Computed values

formula  case  theory  remark  initial-state Ge 2p binding energy shift due to the defect, for a single atom 0.0 Å from the defect centre [eV]  average initial-state Ge 2p BE shift due to the defect for 2 atoms 2.5 Å from its center [eV]  initial-state Ge 2p binding energy shift due to the defect, for a single atom 2.6 Å from the defect centre [eV]  initial-state O 1s binding energy shift due to the defect, for a single atom 2.9 Å from the defect centre [eV]  initial-state Ge 2p binding energy shift due to the defect, for a single atom 3.5 Å from the defect centre [eV]  initial-state O 1s binding energy shift due to the defect, for a single atom 3.6 Å from the defect centre [eV]
nitrided GeO2 on Ge(001)  Ge dangling bond (backed by three Ge) (charge -1; 0.5 Å into the Ge from the interface; nearest its centre are Ge at 0.0 Å, Ge at 2.5 Å and Ge at 2.5 Å) in a stack  PBEsol on HSE06 geometries  atoms' shifts narrowly missed their lab check; one small model of the interface  -0.69  -0.39  -0.51  -0.09  -0.18  -0.21